[r2SCAN+rVV10] monoclinic Sb3S4Cl (P21, no. 4): static dielectric constant = 58.5
[DFT-r2SCAN] trigonal CaPbHgF6 (calcium lead mercury fluoride) (P3m1, no. 156): static dielectric constant = 13.5
[DFT-r2SCAN] tetragonal LiHgS (lithium mercury sulfide) (I4/mmm, no. 139): static dielectric constant = 5.3
[r2SCAN+rVV10] perovskite KZnF3: static dielectric constant = 8.0; vs experiment: static permittivity = 8.85